Calculated properties

Compound & Symmetry & Theory & Result \\
\hline
rhombohedral GdFrTe2 & R-3m, no. 166 & r²SCAN+rVV10 & Vzz at the Te nucleus -0.127 ×10²¹ V/m²; EFG asymmetry (Te) 0.24 \\
monoclinic LaRbSiSe4 & P2_1, no. 4 & r²SCAN+rVV10 & Vzz at the Rb nucleus 2.47 ×10²¹ V/m²; EFG asymmetry (Rb) 0.50; unsigned quadrupole coupling constant (QCC) of Rb 7.96 MHz; highest pure quadrupole resonance frequency of rubidium 4.14 MHz; Vzz at the La nucleus -6.87 ×10²¹ V/m²; EFG asymmetry (La) 0.63 \\
tetragonal CuPt14W & P4/mmm, no. 123 & r2SCAN & Vzz at the W nucleus -3.17 ×10²¹ V/m²; EFG asymmetry (W) 0.00; Vzz at the Cu nucleus 0.79 ×10²¹ V/m²; EFG asymmetry (Cu) 0.00; unsigned quadrupole coupling constant (QCC) of Cu 4.18 MHz; highest pure quadrupole resonance frequency of copper 2.09 MHz \\
Ba2PaWO6 & Fm-3m & r²SCAN+U & Vzz at the Ba nucleus 0.00 ×10²¹ V/m²; Vzz at the W nucleus 0.21 ×10²¹ V/m²; EFG asymmetry (W) 0.00; Vzz at the O nucleus 1.18 ×10²¹ V/m²; EFG asymmetry (O) 0.11; unsigned quadrupole coupling constant (QCC) of O 0.731 MHz \\
monoclinic CaTa2O21P6 & C2/m, no. 12 & r2SCAN & Vzz at the Ca nucleus 1.97 ×10²¹ V/m²; EFG asymmetry (Ca) 0.49; unsigned quadrupole coupling constant (QCC) of Ca 1.94 MHz; highest pure quadrupole resonance frequency of calcium 0.405 MHz \\
orthorhombic CoFe2B2 & Immm, no. 71 & r2SCAN & Vzz at the B nucleus 0.43 ×10²¹ V/m²; EFG asymmetry (B) 0.39; unsigned quadrupole coupling constant (QCC) of B 0.426 MHz; highest pure quadrupole resonance frequency of boron 0.218 MHz \\
orthorhombic Ni2Lu7Te2 & Imm2, no. 44 & r2SCAN & Vzz at the Ni nucleus 5.15 ×10²¹ V/m²; EFG asymmetry (Ni) 0.22; unsigned quadrupole coupling constant (QCC) of Ni 20.2 MHz; highest pure quadrupole resonance frequency of nickel 10.2 MHz \\
tetragonal InPd2Hf2 & P4/mbm, no. 127 & r2SCAN & Vzz at the Hf nucleus 19.5 ×10²¹ V/m²; EFG asymmetry (Hf) 0.47; unsigned quadrupole coupling constant (QCC) of Hf 1590 MHz; highest pure quadrupole resonance frequency of hafnium 333 MHz; Vzz at the Pd nucleus 7.52 ×10²¹ V/m²; EFG asymmetry (Pd) 0.95 \\